According to BLYP, scandium niobate in C2/c (remark: doubtful: it includes the strain energy of another functional's geometry) has a relative total energy (P-4m2 phase taken as zero) of -117.2 meV per atom.